First-principles data

Formula; Case; Method; Remark; Result
bare Ru(0001) slab; "reaction [C6H5N]H* + NiCp2 → [C6H5N]Ni(C5H5)* + CpH (NiCp2 = bis(cyclopentadienyl)nickel) at a full inhibitor layer of aniline (bound by aniline → C6H6N* + ½ H2; 1.9 per nm²), less one molecule per cell,, lateral cell area: 1.57 nm²"; r²SCAN+rVV10; not checked against measurements; reaction energy (from the separated reactants to the separated products) -1.01 eV
amorphous HfO2 film surface with an areal OH density of 6.7/nm²; "reaction C2H5S2* + H* → ethanedithiol at a full inhibitor layer of 1,2-ethanedithiol (bound by ethanedithiol + OH* → C2H5S2* + H2O; 3.3 per nm²), lateral cell area: 1.19 nm²"; ωB97M-V//r²SCAN+rVV10; "r2SCAN+rVV10 missed its lab check on layers' densities and losses; one patch of a glass that a learned potential made"; "activation barrier 0.93 eV; reaction energy (to the adsorbed products) 0.58 eV; reaction energy (to the separated products) 1.84 eV; desorption energy of the gaseous product 1.25 eV"
amorphous SiO2 film surface with an areal OH density of 4.1/nm²; "reaction [C7H5O2]* + MoCl5 → Cl* + [C7H5O2]MoCl4 at a full inhibitor layer of benzoic acid (bound by PhCOOH + OH* → C7H5O2* + H2O; 3.4 per nm²), 10 Pa gas pressure, 1.45 nm² cell"; transition-state theory on HSE06-D3(BJ)//r²SCAN+rVV10; "not checked against measurements; one patch of a glass that a learned potential made; the slab has a lower form; with estimated vibrations"; "log10 of the net rate per site in s⁻¹, ignoring competing reactions (250 °C) -15.5; log10 of the net rate per site in s⁻¹, ignoring competing reactions (400 °C) -12.2; log10 of the net rate per site in s⁻¹, ignoring competing reactions (550 °C) -10.0"
bare W(110) slab; "reaction AlCl3 → AlCl2* + Cl* at a full inhibitor layer of butanethiol (bound by BuSH → C4H9S* + ½ H2; 6.1 per nm²), 10 Pa gas pressure, 1.48 nm² cell"; transition-state theory on r²SCAN+rVV10; "not checked against measurements; from a constrained structure, not a true saddle; the inhibitors move aside, over an unknown barrier; the top may be a constrained point on the way into the layer; with estimated vibrations"; "Arrhenius activation energy of the reaction from the adsorbed state (250 °C) 2.84 eV; log10 of the prefactor of the reaction from the adsorbed state in s⁻¹ (250 °C) 12.8; log10 of the rate constant of the reaction from the adsorbed state in s⁻¹ (250 °C) -14.5; log10 of the reverse rate constant in s⁻¹ (250 °C) -8.7; log10 of the reaction probability per collision (250 °C) -27.5"
bare TiN(100); "reaction [C6H5N]H* + InCp → [C6H5N]In* + CpH (InCp = (cyclopentadienyl)indium) at a full inhibitor layer of aniline (bound by aniline → C6H6N* + ½ H2; 4.5 per nm²), less one molecule per cell,, 1.78 nm² cell"; rev-vdW-DF2//r²SCAN+rVV10; not checked against measurements; "transition-state energy (relative to the separated reactants) 1.05 eV; reaction energy (from the separated reactants to the adsorbed products) 0.29 eV; reaction energy (from the separated reactants to the separated products) 0.86 eV"
bare Cu(111) slab; "reaction Ru(tmm)(CO)3 → Ru(tmm)(CO)2* + CO* (Ru(tmm)(CO)3 = tricarbonyl(trimethylenemethane)ruthenium) at a full inhibitor layer of thiophene (bound by thiophene → C4H3S* + ½ H2; 4.7 per nm²), less one molecule per cell,, lateral cell area: 1.48 nm²"; r²SCAN+rVV10; "not checked against measurements; from a constrained structure, not a true saddle; the inhibitors move aside, over an unknown barrier"; "transition-state energy (relative to the separated reactants) 1.48 eV; activation barrier (from the adsorbed state) 2.03 eV; shift of the transition-state energy by the inhibitor (inhibited less uninhibited surface, each at its best site) 2.10 eV"